First-principles data

According to ωB97X-D3(BJ), gaseous WS3⁺ (doublet, cation of: tungsten trisulfide) has a tungsten–sulfur distance (centre to ligand) of 2.105 angstrom, a minimum S-W-S angle of 103 ° and a largest angle subtended at W by two S atoms of 104 °. At the ωB97X-D3(BJ) level, gaseous WSF4⁺ (doublet, cation of: tetrafluorosulfidotungsten) shows an interatomic distance d(W-S) of 2.234 angstrom, a smallest tungsten–fluorine internuclear separation (central atom to ligand) of 1.796 angstrom, a largest W–F separation between centre and ligand of 1.813 angstrom, a minimum F-W-F angle of 92 °, a largest angle subtended at W by two F atoms of 172 ° and a smallest angle between W–F and W–S bonds at the same W atom of 86 °. At the ωB97X-D3(BJ) level, gaseous WSCl2⁻ (doublet, anion of: dichlorosulfidotungsten) (remark: a ground state's spin is unsure) shows an interatomic distance d(W-S) of 2.119 angstrom, a tungsten–chlorine distance (centre to ligand) of 2.302 angstrom, a ∠Cl–W–Cl of 117 ° and a ∠Cl–W–S of 121 °. According to ωB97X-D3(BJ), gaseous WS2 (name: tungsten disulfide) (remark: a ground state's spin is unsure) has a tungsten–sulfur distance (centre to ligand) of 2.101 angstrom and a ∠S–W–S of 114 °.